Computed values

| formula | space group | case | functional | remark | result |
|---|---|---|---|---|---|
| gas-phase reaction e + TaH4 → TaH3 + H⁺ + 2e | - | - | B2GP-PLYP-D3(BJ)//ωB97X-D3(BJ) | not checked against measurements | thermochemical threshold at 0 K 16.55 eV |
| InGaZnO4 in the R3m structure with 25% Hf occupancy of the In positions (dopant density 3.1×10²¹ cm⁻³) | - | Ga/Zn layer-ordered crystal, periodic neutral dopants, pristine r2SCAN cell, no SOC | LAK on r2SCAN geometries | not checked against measurements | electron–dopant scattering potential (rms matrix element × cell volume) for states 1.12 Å⁻¹ apart and 2.69 eV from the band edge 20 eV Å³ |
| Si(001)-(2×1) with SB steps having rebonded edges and H passivation away from the reaction site | - | reaction PH2C(CH3)3(g) → PHC(CH3)3* + H* (dissociative adsorption) at two neighbouring rebonded atoms at a step's foot (bare Si and bare Si), periodic surface cell, 4.73 nm² | r2SCAN+rVV10 | this method missed its lab check on barriers | barrier height referenced to the adsorbed state 0.18 eV; E_TS relative to separated reactants -1.44 eV; reverse activation barrier E_a(rev) 1.37 eV |
| am-InGaZnO4 | - | O atom (bonded to 3 In and 1 Ga at 1.89 to 2.50 Å), no defects, quench #7 | r2SCAN with semicore states | such values missed their lab check; a learned potential made the glass | ¹⁷O quadrupolar coupling constant C_Q -4.02 MHz |
| P21/c ZrO2 with 12.5% of the cations replaced by Bi, charge-balanced by O vacancies at 3.12% site concentration | - | fully relaxed, single Zr28Bi4O62 SQS | PBEsol | not checked against measurements; the monoclinic phase is strongly distorted | energy above the polar orthorhombic phase (Pca2_1) -21.0 meV per formula unit |
| alpha-quartz silicon dioxide | P3_221 | point defect Ir(i), net charge -1 e | r2SCAN | - | mean QTAIM charge q(O) of 2 atoms 3.1 Å from the centre of the defect -1.62 e; mean QTAIM charge q(Si) of 2 atoms 3.1 Å from the centre of the defect 3.23 e; Bader effective charge of an individual O atom at a distance of 3.2 Å from the defect center -1.62 e; mean QTAIM charge q(O) of 3 atoms 3.3 Å from the centre of the defect -1.61 e; mean QTAIM charge q(O) of 2 atoms 3.7 Å from the centre of the defect -1.61 e |
| the gas-phase reaction Al(N(CH3)2)Br2 → AlBr2 + N(CH3)2 | - | - | RPBE//PBE0-D3(BJ) | not checked against measurements | ΔH_rxn at 298 K 313.4 kJ/mol |
| third intermediate in the aqueous cleavage of the Si-N bond of Si(NH2)(OH)2-NH2 (a cluster model of silicon nitride) by HF with H3O⁺ | - | 3 further explicit waters, etchant at 1 mol/L, its parts already together, associative path; at this point: adduct | B3LYP-D4/C-PCM | - | length of the Si–N bond to the leaving group 1.947 Å; d(Si–F) of the new bond 1.692 Å; angle between the newly formed bond and the leaving-group bond 89 deg |
| gas-phase ligand-exchange reaction SiBr4 + Al(CH3)3 → SiBr3CH3 + Al(CH3)2Br | - | - | r2SCAN-D4//ωB97X-D3(BJ) | not checked against measurements | activation enthalpy ΔH‡ at 298 K for the singlet pathway from isolated reactants 73.5 kJ/mol |
| am-Ga2O3 | - | Ga atom (bonded to 5 O; 3.96 Å from the defect) at interstitial H (charge +1; as a hydroxyl; nearest metals Ga at 2.3 Å, Ga at 2.4 Å, Ga at 2.4 Å, Ga at 2.8 Å and Ga at 3.0 Å) | r2SCAN | not checked against measurements; a learned potential made the glass; without the cell's charged background, about 0.2 eV higher per unit of positive charge; with the core hole its sign may differ | initial-state Ga 1s binding energy relative to the average for gallium in the defect-free film -0.02 eV; Ga 1s binding energy shift in the initial-state approximation, relative to the same atom without the defect 0.08 eV |
| pristine (100) surface of TiN | - | reaction Mo(NtBu)2(NMe2)2 → C12H29MoN4* + H* (by C-H scission, with the H going to the surface's N; Mo(NtBu)2(NMe2)2 = bis(tert-butylimido)bis(dimethylamido)molybdenum), simulation cell cross-section 1.78 nm² | r2SCAN+rVV10 | other bonds change too | d_TS(H–N) of the bond formed in the reaction 1.16 Å; C–H separation at the saddle point for the bond that breaks 1.62 Å; lower bound for the imaginary normal-mode frequency of the first-order saddle point 496 cm-1 |
| beta-trisilicon tetranitride | P6_3/m | Va(N)-C(Si) complex, charge -2, spin 1/2, on the N site with 3 Si at a mean 1.74 Å, about C1 symmetry, nucleus: Si with 3 N at 1.80 to 2.03 Å and 1 C at 1.97 Å, 1.97 Å from the atom with the most spin | DD-PBE0 on HSE06 geometries | - | Voronoi atomic spin population ρ 0.019 electrons |